DFT results

We ran ωB97M-V with measured sublimation enthalpies on the reaction Ru(dmbd)(CO)3(g) + 3 N2H4(g) → Ru(s) + 6 HCN(g) + 3 CO(g) + 8 H2(g) (dmbd: 2,3-dimethylbutadiene) (remark: this method missed its lab check) and found that its ΔH_298K for the reaction is 7.00 eV.
We ran CCSD(T) with measured sublimation enthalpies on the reaction MoOF4(g) + 5/2 SiH(CH3)3(g) → Mo(s) + 2 SiF(CH3)3(g) + 1/2 SiF4(g) + CO(g) + 5/2 H2(g) + 1/2 CH4(g) and found that its ΔH_298K for the reaction is -4.27 eV.
We ran CCSD(T) with measured sublimation enthalpies and rev-vdW-DF2's formation energy of the solid on the reaction Ti(N(CH3)2)4(g) + Si2Cl6(g) + H2(g) → TiSi2(s) + 4 CH3NCH2(g) + 6 HCl(g) and found that its ΔH_298K for the reaction is 8.32 eV.
We ran ωB97M(2) with measured sublimation enthalpies on the reaction Rh(acac)(cod)(g) + 11 (CH3)2NNH2(g) → Rh(s) + 11 CH3NCH2(g) + 11 HCN(g) + 2 CO(g) + 41/2 H2(g) (acac: acetylacetonate, cod: 1,5-cyclooctadiene) (remark: the same calculation in ωB97M-V missed its lab check) and found that its ΔH_298K for the reaction is 16.76 eV.